## low quartz (silicon(IV) oxide), nitrogen at an interstitial site, charge -2, spin 1/2, about C1 symmetry, nucleus: O with 2 Si at 1.71 to 1.76 Å, part of the defect, 2.14 Å from the atom with the most spin
DD-PBE0 on HSE06 geometries results
remark: this charge is never the stable one
¹⁷O isotropic hyperfine coupling constant: -31.8 MHz
electron–nuclear dipolar coupling constant T for ¹⁷O (A∥ = A_iso + 2T): -41.7 MHz
nuclear quadrupole coupling constant of ¹⁷O: 4.14 MHz
site spin magnetisation (Voronoi-cell integration): 0.229 electrons

## monoclinic hafnium(IV) oxide, cobalt at an interstitial site, charge 0, spin 1/2, about C1 symmetry, nucleus: O with 1 Co at 2.16 Å and 4 Hf at 2.18 to 2.29 Å, 2.16 Å from the atom with the most spin
PBEsol on HSE06 geometries results
¹⁷O isotropic hyperfine coupling constant: -40.0 MHz
electron–nuclear dipolar coupling constant T for ¹⁷O (A∥ = A_iso + 2T): -9.61 MHz
nuclear quadrupole coupling constant of ¹⁷O: -1.88 MHz
site spin magnetisation (Voronoi-cell integration): 0.055 electrons

## alpha-Al2O3 (space group R-3c), As on O's site, charge 0, spin 1/2, about C2 symmetry, nucleus: O with 4 Al at 1.86 to 2.05 Å, 2.74 Å from the atom with the most spin, mean of 2 alike
r2SCAN on HSE06 geometries results
remark: in a test radical the isotropic part was over 25% off the all-electron value
¹⁷O isotropic hyperfine coupling constant: -13.8 MHz
electron–nuclear dipolar coupling constant T for ¹⁷O (A∥ = A_iso + 2T): -5.03 MHz

## InGaZnO4 (indium gallium zinc oxide) (space group P2/m), rhodium replacing gallium, Ga and Zn ordered in rows, charge +1, spin 1/2, about Cs symmetry, nucleus: O with 1 Ga at 1.89 Å, 1 Rh at 1.93 Å and 1 Zn at 2.06 Å, 1.93 Å from the atom with the most spin, mean of 2 alike
r2SCAN on HSE06 geometries results
remark: in a test radical the isotropic part was over 25% off the all-electron value
¹⁷O isotropic hyperfine coupling constant: -49.8 MHz
electron–nuclear dipolar coupling constant T for ¹⁷O (A∥ = A_iso + 2T): -16.8 MHz